SrAg2SiSeS3 in P1, no. 1 by DFT-r2SCAN → formation enthalpy -0.98 eV/atom
ZnAl2TeSe3 in P1, no. 1 by r2SCAN+rVV10 → formation enthalpy -0.86 eV/atom
alpha-Cs3Sb2Cl9 in P-3m1 by r2SCAN+rVV10 → formation enthalpy -1.72 eV/atom
In5Bi2 in C2/m by r2SCAN+rVV10 → formation enthalpy 0.04 eV/atom
La5Ir6In11 in Cmmm, no. 65 by DFT-r2SCAN → formation enthalpy -0.68 eV/atom
Fe6CoSi in P4/mmm, no. 123 by DFT-r2SCAN → formation enthalpy -0.15 eV/atom
PbSnBrCl3 in Cmcm, no. 63 by r2SCAN+rVV10 → formation enthalpy -1.12 eV/atom
Ba8Au2Zn in P1 by DFT-r2SCAN → formation enthalpy -0.30 eV/atom
Y3Mg3Ir2Pt in P-62m by DFT-r2SCAN → formation enthalpy -0.81 eV/atom
Ca3Zn2In4 in C2/m by DFT-r2SCAN → formation enthalpy -0.49 eV/atom
Pt6CdSn in P4/mmm, no. 123 by DFT-r2SCAN → formation enthalpy -0.33 eV/atom
RhPdCu in Pmmn, no. 59 by DFT-r2SCAN → formation enthalpy 0.01 eV/atom